{"formula": "Al diffusion step along O-Si⁴⁺-O in a-SiO2 (model A, site 76, θ(Si-O-Si) = 137°, 158°)", "xc": "r2SCAN (VASP, on a learned potential's structure)", "reaction energy of the hop [eV]": 1.45, "migration barrier [eV]": 1.45}
{"formula": "Se for Ge in plane 1 (site 3, with 1 Ti, 2 Ge and 1 Si as neighbours) at a contact of amorphous Ti0.33(Si,Ge)0.67 on Si0.5Ge0.5, sample 2", "xc": "r2SCAN (our DFT code, unrelaxed, k points: 4)", "segregation energy relative to the bulk [eV]": -1.75, "electron SBH shift [eV]": -0.492}
{"formula": "O2 on the Ir(111) surface with 1/2 monolayer of preadsorbed oxygen", "xc": "PET-MAD (a learned potential)", "dissociation barrier of O2 [eV]": 0.00, "adsorption energy of dissociatively adsorbed O2 [eV]": -3.38}
{"formula": "Σ3(112) boundary in copper with S and O occupying interstitial voids 1 and 2, respectively, and an additional O substituting for Cu at the compressed site", "xc": "r²SCAN", "ΔE_seg per defect [eV]": -0.726, "grain boundary excess energy [J m-2]": -1.55, "excess volume per unit area [angstrom]": 2.05, "area-specific resistance [fΩ m²]": 1.879}
{"formula": "P substituting for Si in atomic layer 2 of the interface between amorphous Ti0.50Si0.50 and Si (site 4, coordinated by 3 Ti and 3 Si, sample 17)", "xc": "HSE06 + SOC", "segregation energy relative to the bulk [eV]": -0.585, "electron SBH shift [eV]": -0.180}
{"formula": "carbon diffusing via Si⁰–Si³⁺–O at the SiO2/Si(111) interface strained by -6.0% (model A, entry 55: d(Si–Si) = 2.34 Å, ∠Si–O–Si = 143°)", "xc": "PET-MAD (a learned potential)", "reaction energy of the hop [eV]": 2.92, "migration barrier [eV]": 3.75}
{"formula": "oxygen chemisorbed on a one-atom-thick aluminum overlayer on the (0001) face of cadmium", "xc": "r2SCAN (our DFT code)", "O adsorption energy at 1/4 ML coverage [eV]": -4.43, "O–surface stretching frequency at 1/4 ML [cm-1]": 336}
{"formula": "a (20-23) grain boundary in Ru with O in hole 1 and O in hole 2 and O in hole 3", "xc": "PET-MAD (a learned potential)", "ΔE_seg per defect [eV]": -1.38, "grain boundary excess energy [J m-2]": -0.691, "excess volume per unit area [angstrom]": 0.852}